Calculated properties

Task: estimate the transition-state theory on optB88-vdW//r2SCAN+rVV10 (no better than guessing on published processes) result for the initial uptake of MoCl5 after the inhibitor butylphosphonic acid (100 Pa; a layer with a one-molecule gap in each cell wherever it stays) on Cu2O(100) model of Cu native oxide with 5.6 bridging OH nm⁻² compared with amorphous SiO2 with 4.1 OH nm⁻² (p_precursor = 10 Pa) (remark: r2SCAN+rVV10 missed its lab check on sticking probabilities; first steps on ideal surfaces, not a film's selectivity; one patch of a glass that a learned potential made; the slab has a lower form; this approach missed its lab check on selectivity; uptake on oxidised Cu is rough).
Answer: decades of uptake selectivity, oxidised Cu over SiO2, at 250 °C -9.0, decades of uptake selectivity, oxidised Cu over SiO2, at 400 °C -7.2 and decades of uptake selectivity, oxidised Cu over SiO2, at 550 °C -6.2